[GGA-PBE] half-Heusler ZrCoBi(1 1 0) surface, 6.6 Å thick layer: E_surf = 1.47 J m-2
[HSE06 hybrid DFT] SnSi4C5 [Cm]: calculated energy gap = 1.15 eV